Computed values

## zinc-blende indium phosphide (F-43m), Ca on the In site (Ca_In), charge -1
r²SCAN results
displacement of Ca from the lattice site: 0.00 Å

## β-silicon carbide, Ca on the C site (Ca_C), charge +3, 1 unpaired electron, Ca relaxed off the site
r²SCAN results
displacement of Ca from the lattice site: 0.96 Å

## bixbyite indium oxide (Ia-3), Ca on the In site (Ca_In), C2-symmetric In site, charge -1
r²SCAN results
displacement of Ca from the lattice site: 0.00 Å